With GGA-PBEsol, we obtain for La3LuBiSb3 (space group Amm2) (-0.75% biaxial strain in the (001) plane) a V/N of 32.0 Å³ per atom. Calculations on Co2SiGe (space group Cm) (-1.6% uniaxial strain along [001]) with MACE-MPA-0 (machine-learned potential) yield an energy relative to the unstrained structure of 2.603 meV/atom and a σ (uniaxial, tension positive) of -4.243 GPa. Calculations on PtTa2Te6 (space group C2/m, monoclinic) (pressurized to 2 GPa) with HSE06+D3(BJ) yield a DOS within ~0.2 eV of EF of 0.287 states/eV per atom. Calculations on Ta3Nb4Co6 (space group R-3m, rhombohedral) (-0.75% biaxial strain parallel to (0001)) with GGA-PBEsol yield a V/N of 13.7 Å³ per atom.